Simulation summary

Crystal; Symmetry; System; Theory; Electron affinity [eV]
SnGe4S3Te2; R3m; (11-20) surface, 6.0 Å film; GGA-PBEsol; 4.21